With RPBE, we obtain for the (111) surface of L12 Mn3Sb (Pm-3m) (remark: on (111), next to Mn) a dissociative adsorption barrier of gas-phase NH<sub>3</sub> (RPBE) of 0.90 eV, a ΔE‡(NH<sub>3</sub>* dissociation, RPBE) of 1.06 eV, an E<sub>TS</sub> for NH<sub>3</sub> dissociation in RPBE of 0.9 eV and a RPBE dissociative adsorption energy of NH<sub>3</sub> (adjacent fragments) of -0.50 eV.
With r²SCAN, we obtain for FeCrSb<sub>4</sub> (P2/m) a density of 7.48 g/cm3, an energy relative to competing phases of 70 meV per atom, a cohesive energy of 3.03 eV atom⁻¹ and a N(E<sub>F</sub>) of 0.53 per eV per atom.
Calculations on Cu<sub>4</sub>Hf<sub>3</sub>Si<sub>4</sub> (Immm) with r²SCAN yield an average formation energy E<sub>f</sub> for a vacancy set of 0.99 eV.
With HSEsol, we obtain for Si<sub>2</sub>BP (I-42d) a net magnetization of 0.00 μB per atom.
With r2SCAN+rVV10, we obtain for Mo<sub>7</sub>WSe<sub>16</sub> (Cm) an elastic shear modulus of 34 GPa and a Young modulus of 83 GPa.
With r²SCAN, we obtain for RhNi<sub>3</sub>Y<sub>2</sub> (R-3m) a formation enthalpy of -0.49 eV atom⁻¹.
With r²SCAN, we obtain for the (0001) facet of Ni<sub>4</sub>LaB (P6/mmm) (spin polarization neglected) a surface energy γ of 1.67 J/m².
With r²SCAN, we obtain for the (11-23) facet of NiPbSr<sub>3</sub>O<sub>6</sub> (R-3c) a surface energy γ of 1.09 J/m².
With r²SCAN, we obtain for the (10-10) facet of Zn<sub>5</sub>Eu (P6/mmm) (remark: on the EuZn side of (10−10), N next to Eu, H to Eu and Zn) a kinetic barrier to dissociation of surface-bound NH<sub>3</sub> with the r2SCAN meta-GGA of 0.86 eV, a dissociative adsorption barrier of gas-phase NH<sub>3</sub> (r2SCAN) of 0.12 eV, a r2SCAN dissociative adsorption energy of NH<sub>3</sub> (adjacent fragments) of -1.17 eV and a r2SCAN transition-state energy for NH<sub>3</sub> dissociation of 0.117 eV.
Calculations on the (10-1) surface of La2Si3O9 (C2/c) with r²SCAN yield a surface energy γ of 0.60 J/m².
With r²SCAN, we obtain for TiPmSbO<sub>6</sub> (P312) an elastic shear modulus of 68 GPa and a Young modulus of 178 GPa.
With r2SCAN+rVV10, we obtain for Hf<sub>4</sub>C<sub>3</sub>Sb (P6<sub>3</sub>/mmc) an equilibrium crystal shape (ECS) elongation of 1, an equilibrium crystal shape (ECS) flatness of 1.47, a surface area fraction of the dominant form on the equilibrium crystal shape of 40 %, an area-weighted mean surface energy from the Wulff construction of 1.91 J/m², a formation energy of a 5 nm nanoparticle of -0.759 eV atom⁻¹ and an ECS sphericity of 0.87.
Calculations on the (01-18) facet of Nb<sub>2</sub>Ti<sub>3</sub>Sr<sub>4</sub>O<sub>15</sub> (R-3m) with r²SCAN yield a surface energy γ of 1.16 J/m².
Calculations on the (110) facet of SnCd<sub>7</sub>Ag<sub>16</sub>Si<sub>8</sub>S<sub>32</sub> (Cm) with r²SCAN yield a surface energy γ of 0.24 J/m².
Calculations on a H<sub>i</sub> center in wurtzite-stannite SnHgAg<sub>2</sub>S<sub>4</sub> with the study of a defect in HSE06 (with r2SCAN+rVV10's lattice and size correction) yield a HSE06 defect formation energy of interstitial hydrogen in the +1 charge state (Fermi level at the VBM, H<sub>2</sub> gas reservoir) of 0.26 eV.
Calculations on CoW<sub>3</sub>P<sub>6</sub>O<sub>24</sub> (R3) with r2SCAN+U yield a formation enthalpy of -2.28 eV atom⁻¹.